Simulation summary

compound & case & method & remark & result \\
\hline
titanium substituted for molybdenum at the (114)[1$\bar{1}$0] symmetrical tilt grain boundary in C11b-structured MoSi$_{2}$ & area per solute atom of 0.81 nm² & PBEsol & not checked against measurements & E$_{seg}$ at the most stable segregation site, relative to a substitutional site in bulk MoSi$_{2}$ (negative if bound) -0.64 eV \\
C substituting for Si at the coincidence interface of tetragonal MoSi2(110) with Ti(0001) & substituting on the most open Si site, one solute atom per 0.71 nm², matched at 4:9 surface cells, rotated by 0.1°, Ti strained by 2.8% and 2.5% & r2SCAN & not checked against measurements; an idealized interface, with no sites tried inside the Ti; a lower structure may exist; a lower, rearranged form isn't counted; the solute relaxes over 1 Å off that site & segregation energy relative to a substitutional site in bulk MoSi$_{2}$ (negative = favorable segregation) -1.70 eV \\
Cu-for-Mo substitution at the commensurate tetragonal MoSi$_{2}$(110)/β-Si$_{3}$N$_{4}$(0001) interface & solute at an Mo site, 1.1 Å from the interface plane, 0.53 nm² of interface per solute atom, matching 3:1 surface unit cells, rotated 29.9°, Si$_{3}$N$_{4}$ at 3.1% and 2.8% strain & r2SCAN & not checked against measurements; an idealized interface, with no sites tried inside the Si3N4 & segregation energy relative to a substitutional site in bulk MoSi$_{2}$ (negative = favorable segregation) -3.50 eV \\
As_Si substitutional defect at the coincidence-site interface of tetragonal-phase MoSi$_{2}$(110) and Ti-terminated TiN(111) & area per solute 0.71 nm², supercell with 4:9 surface cells, rotation angle 0.1°, in-plane strains in TiN of 0.9% and 0.6% & PBEsol & not checked against measurements; an idealized interface, with no sites tried inside the TiN & E$_{seg}$ at the most stable segregation site, relative to a substitutional site in bulk MoSi$_{2}$ (negative if bound) -0.40 eV \\